How well do first-principles methods describe Rb (Im-3m)?

C44
- experiment: 1.7 GPa (bcc, 298 K)
- experiment: 1.64 GPa (single crystal, 298 K)
- experiment: 1.71 GPa (cubic, single crystal, 170 K)
- calculated, PBEsol+D3: 2.44 GPa
- calculated, DFT (r2SCAN): 1.8 GPa
- calculated, PET-OMat-S (machine-learned potential): 1.05 GPa
- calculated, AM05: 2.09 GPa
- calculated, PBE+D4: 2.11 GPa
- calculated, DFT (PBE): 1.76 GPa
- calculated, vdW-DF: 3.59 GPa
- calculated, DFT (PBEsol): 2.04 GPa
- calculated, PET-MAD-S 1.6 (machine-learned potential): 1.9 GPa
- calculated, rev-vdW-DF2: 2.18 GPa
- calculated, DFT-LDA: 2.42 GPa
- calculated, PET-OMAD-S (machine-learned potential): 1.75 GPa
- calculated, revPBE: 1.79 GPa
- calculated, r2SCAN+D3(BJ)+SOC: 1.91 GPa

Lattice constant a
- experiment: 5.7 Å (bcc, A2, 273 K)
- calculated, AM05: 5.675 Å
- calculated, hybrid DFT (HSE06): 5.728 Å
- calculated, PBE+D3: 5.553 Å
- calculated, revPBE: 5.831 Å
- calculated, r2SCAN+rVV10: 5.683 Å
- calculated, PBE0: 5.734 Å
- calculated, DFT (PBEsol): 5.565 Å
- calculated, vdW-DF2: 5.542 Å
- calculated, DFT-LDA: 5.377 Å
- calculated, B3LYP: 5.747 Å
- calculated, BEEF-vdW: 5.73 Å
- calculated, HSE06+D3: 5.54 Å
- calculated, DFT (r2SCAN): 5.745 Å
- calculated, DFT (PBE): 5.666 Å

Density
- experiment: 1.532 g/cm³ (body-centered cubic)
- calculated, DFT (PBE): 1.558 g/cm³
- calculated, DFT (PBEsol): 1.646 g/cm³
- calculated, DFT (r2SCAN): 1.5 g/cm³